First-principles data

- wurtzite carborundum, silicon-site iridium, 2.78% Ir doping: optB88-vdW (remark: doubtful) cell spin magnetic moment 1 μB, largest local magnetic moment (spin contribution) 0.373 μB